First-principles data

Sc2SeSF2 [P21/m], 2 + 2 superlattice by PET-MAD-S 1.6 (machine-learned potential) → E_f -2.95 eV atom⁻¹
Bi₂OYb₄ [No. 139] by HSE (remark: 4f levels left out) → computed E_gap 0.97 eV
Al₃CuPt [No. 10], superlattice with 1/1 periodicity by OFR2 (remark: doubtful: it includes the strain energy of another functional's geometry) → E_f -0.61 eV atom⁻¹
AlSb₂Sc [No. 186] by MS0 (remark: doubtful: it includes the strain energy of another functional's geometry) → E_f -0.38 eV atom⁻¹
ordered MgS₀.₂₅Se₀.₇₅ [No. 121] by r²SCAN → m_e* 0.24 m_0
ordered Ba₀.₅Sr₀.₅NiS₃ [No. 164], superlattice with 2/2 periodicity by HSE → E_f -0.98 eV atom⁻¹
MnCo2 [Fmmm] by GGA-PBEsol → V/N 10.7 Å^3/atom
PbSe₂Zn, atomically thin sheet by r2SCAN+rVV10 (remark: doubtful) → ionization potential (IP) 3.33 eV
MgYCuAsP [P3m1], 1 + 1 superlattice by vdW-DF2 → harmonic mean of the directional hole effective masses 0.373 m_0
CdPbSTe [No. 160] by GW (G0W0 from PBEsol) → computed E_gap 1.22 eV
Ag₂AuPt [No. 164], superlattice with 3/3 periodicity by r²SCAN → E_f -0.06 eV atom⁻¹
La2Ni4InPb [Pmm2], 1 + 1 superlattice by GGA-PBEsol → N(E) within ~0.4 eV of E_F 0.700 states/eV per atom
BiHfTe, atomically thin sheet, two monolayers stacked with a 180° twist, tellurium above hafnium by r2SCAN+D3(BJ) → N(E) within ~0.2 eV of E_F 0.433 states/eV per atom, bilayer binding energy 0.406 J/m^2
Zr2WGe2 [P4/mbm] by GGA-PBEsol → E_f -0.67 eV atom⁻¹
LiPSSe [No. 6] by RPA@r2SCAN (remark: doubtful: it includes the strain energy of another functional's geometry) → E_f -0.68 eV atom⁻¹
CrPt₂V [No. 123], superlattice with 1/1 periodicity by MACE-MPA-0 (machine-learned potential) → incompressibility 191 GPa